Computed values

NH2 adsorbed on fluorinated wurtzite ZnO(0001), with 5.6 bridging F per nm², coverage 0.92 per nm², intact
functional: r2SCAN+rVV10 in VASP
remark: not checked against measurements; the gap nearly closes, so it's sensitive to the cell and method; the slab has an unscreened polarization field
E_ads (negative for stable adsorption): -1.16 eV

Ru(0001) covered by a quarter monolayer of hcp-hollow O in a (2×2) structure, band of the Ru-O stretch of O bonded to three Ru and Ti (the higher in wavenumber of 2 such; one mode per cell) at the reacting site after the step Ti(NMe2)4 → Ti(NMe2)3* + NMe2*, cell area 1.0 nm²
functional: rev-vdW-DF2
remark: not checked against measurements; the product may have lower forms
infrared band strength per cell for out-of-plane polarisation: 0.0 km/mol

zinc-blende SZn, point defect Co_i
functional: DD-RSH-CAM
remark: a lower state may be missing; a further charge may be stable; this method missed its lab check
q_max (stable charge states): 2 e
lowest stable charge state: 0.00 e

H3PO4-promoted aqueous-phase hydrolysis of the Si-Ge linkage in the SiH(GeH3)2-GeH3 cluster representing SiGe, microsolvated by 3 additional H2O, c(etchant) = 1 mol/L, direct path without an adduct
functional: ωB97M-V/SMD//B3LYP-D4
remark: this method missed its lab check; the change with temperature is unreliable; ωB97M-V's barriers for Ge and SiGe are far above those from measured etch rates
Gibbs free energy barrier at 80 °C (largest rise from the reactants or any preceding minimum): 143.4 kJ mol⁻¹
log10 of the Eyring rate constant per bond (s⁻¹) at 80 °C and 1 M etchant: -8.3
Gibbs free energy barrier at 160 °C (largest rise from the reactants or any preceding minimum): 159.1 kJ mol⁻¹
log10 of the Eyring rate constant per bond (s⁻¹) at 160 °C and 1 M etchant: -6.2

Si-Si bond of SiH(OH)-Si on an edge of an H-terminated ten-atom silicon cluster (a (100) surface model), oxidized by peroxyacetic acid in the presence of HF in water, 1 mol dm⁻³ preassociated etchant, 3 further water molecules treated explicitly, oxidation in more than one elementary step
functional: ωB97M-V/SMD//B3LYP-D4
remark: this method missed its lab check
Gibbs energy change ΔG for forming the prereaction complex from the separated reactants at 25 °C: 20.9 kJ mol⁻¹
G(TS1) − G(separated reactants) for Si–O bond formation with H transfer at 25 °C: 67.8 kJ mol⁻¹
G_rel of the intermediate (adduct, 25 °C, separated reactants as reference): 61.5 kJ mol⁻¹
G_rel of TS2 (Si–O formation, Si–Si and O–O scission, 25 °C, zero at isolated reactants): 72.4 kJ mol⁻¹
G_rel of the product complex (25 °C, reference: infinitely separated reactants): -485.9 kJ mol⁻¹

glassy AlF3, top Al atom (originally bonded to 5 F) carrying 1 NH3, 1.39 nm² surface cell
functional: r2SCAN+rVV10
remark: a state may be metastable; one site of one small amorphous model
q_Bader(Al): 2.62 e
total ligand charge from Bader analysis: 0.06 e
displacement of the Al atom toward the vacuum: 0.16 Å
shortest bond distance from the Al atom to the surface: 1.80 Å
residual coordination number of the Al atom to the surface: 3

tetragonal P42/nmc HfO2 with La substituting 3.12% of the cation sites and H substituting 1.56% of the anion sites, fully relaxed, single Hf31LaO63H SQS
functional: DFT-r2SCAN
remark: the same calculation in r2SCAN+rVV10 missed its lab check; the tetragonal cell is distorted, and is tetragonal only on average; the cell is held, and may deform if free; linear only in small fields; functionals disagree widely
average low-frequency dielectric constant at constant strain: 168.6
smallest eigenvalue of the static εr tensor at zero strain change: 18.5
intermediate principal clamped static permittivity ε^S: 95.0
largest eigenvalue of the static dielectric tensor at fixed strain: 392.3

amorphous In-Zn oxide (In:Zn = 1:1), Zn atom (bonded to 4 O; 3.94 Å from the defect) at interstitial H (charge +1; as a hydroxyl; nearest metals In at 2.6 Å, In at 2.6 Å, In at 2.8 Å, Zn at 2.9 Å and Zn at 3.1 Å)
functional: LAK on r2SCAN geometries
remark: such values missed their lab check; a learned potential made the glass
⁶⁷Zn NQCC (C_Q): 32.1 MHz

clean InP(110) surface, surface In atom (bonded to 2 P, and to O of the adsorbate; 0.6 Å below the adsorbate-free surface's top heavy atom) beside reacted RuO4 (split into O3Ru (on In and P) and O (on In and P)), adsorbate coverage of 0.68 per nm²
functional: r2SCAN ΔSCF on r2SCAN+rVV10 geometries
remark: its lab check passed, but had no case like this; other products may be lower
indium 3d5/2 core-electron binding energy shift (ΔCEBE) from the same level in the substrate: 0.84 eV
initial-state In 3d5/2 chemical shift referenced to the substrate signal: 0.52 eV
final-state (screening) contribution to the In 3d5/2 binding energy shift from the substrate line: 0.32 eV

normal Si-O bond at the orthorhombic Hf0.5Zr0.5O2(100)/amorphous SiO2 interface, 0.6 Å into the amorphous SiO2 from interface 1, total charge 0, reaction: among the atoms of Si-O + NH3, a step that breaks Hf-O, Hf-O and N-H and forms Hf-O and O-H
functional: DFT-r2SCAN
remark: one path at one site in one model; a more direct path may be much lower; only H's modes are counted, with one too many at the saddle; not checked against measurements
ΔE_ZPE‡ (forward, H): -0.067 eV
ZPE correction to the forward barrier (D): -0.048 eV
ZPE(transition state) − ZPE(final state) for hydrogen: -0.019 eV
zero-point vibrational energy correction to the reverse activation barrier, deuterium isotope: -0.013 eV
ΔE_ZPE (reaction, H): -0.049 eV
ZPE correction to the reaction energy (D): -0.034 eV

H2O2-induced Ge–Ge bond oxidation in a GeH(GeH3)2-GeH3 cluster modeling elemental Ge under aqueous conditions, single-step oxidation in 1 M etchant, 3 extra water molecules treated explicitly
functional: LC-ωPBE-D3(BJ)/SMD//B3LYP-D4
remark: this method missed its lab check; the change with temperature is unreliable; ωB97M-V's barriers for Ge and SiGe are far above those from measured etch rates
log10 of the Eyring rate constant per bond (s⁻¹) at 80 °C and 1 M etchant: -18.2

HfZrO4 [Pc], Al on Zr's site next to interstitial H, polar orthorhombic phase, Hf and Zr in alternate (001) planes, charge -1, spin 1/2, about C1 symmetry, nucleus: O with 2 Zr at 2.11 to 2.30 Å and 2 Hf at 2.13 to 2.17 Å, 2.3 Å from the atom with the most spin
functional: DFT-HSE06
remark: this charge is never the stable one
isotropic part of the ¹⁷O hyperfine tensor: -7.12 MHz
axial component of the ¹⁷O hyperfine tensor, (A∥ − A_iso)/2: -6.09 MHz
CQ(¹⁷O): -1.03 MHz
EFG asymmetry (Vxx − Vyy)/Vzz: 0.85
spin-up minus spin-down electron count in the atom's Voronoi cell: 0.078 electrons
site-projected net spin of s character (PAW sphere): 0.001 electrons